First-principles data

InGaZnO₄ in a low-density amorphous state at 4.75 g/cm³, Ga atom (bonded to 4 O; 3.61 Å from the defect) at an O vacancy holding two H (charge 0; as two H on metals; the missing O was bonded to 2 In and 1 Zn; nearest metals In at 2.1 Å, In at 2.5 Å, Zn at 2.5 Å, Zn at 2.6 Å and Zn at 3.7 Å); HSE06 on r2SCAN geometries (remark: such values missed their lab check; a learned potential made the glass); nuclear quadrupole coupling constant C_Q of ⁷¹Ga -14.6 MHz
rock salt AlN with Sc on 4.17% of the cation sites, stress-free, one quasi-random Al46Sc2N48 cell; DFT-r2SCAN (remark: the same calculation in r2SCAN+rVV10 missed its lab check); ΔE vs. wurtzite (B4) 320.0 meV per formula unit
bare Cu(111) vs. a-HfO₂ (6.7 OH/nm²), initial uptake of isopropoxodimethylaluminium with no inhibitor, 10 Pa precursor partial pressure; transition-state theory on r2SCAN+rVV10 (no better than guessing on published processes) (remark: this method missed its lab check on sticking probabilities; first steps on ideal surfaces, not a film's selectivity; one patch of a glass that a learned potential made; this approach missed its lab check on selectivity; uptake on Cu(111) may be too high; uptake on HfO2 may be too high); log10 of the relative uptake rate on Cu(111) versus HfO₂ at 150 °C 0.0; log10 of the relative uptake rate on Cu(111) versus HfO₂ at 250 °C 0.0; log10 of the relative uptake rate on Cu(111) versus HfO₂ at 350 °C 0.0
H-terminated 4H-SiC(0001) with bilayer steps, band of the bend of CH bonded to three Si (2 modes per cell) at the reacting site before the step H* + H* → H2(g) (at an atom of a step's edge and the lower terrace's nearest (C-H and Si-H); with very narrow terraces), slab model with a cell area of 2.6 nm²; DFT-PBEsol (remark: not checked against measurements; rough, from few k-points); IR intensity per cell summed over both in-plane directions 260 km/mol